DFT results

With r²SCAN+D3(BJ), we obtain for As substituting for Se (site 6 of 6) in SnPt3S2Se6 (space group P3m1) (1 in 24) a D(E) averaged from about 0.4 eV below to about 0.4 eV above E$_F$ of 0.149 states/eV per atom.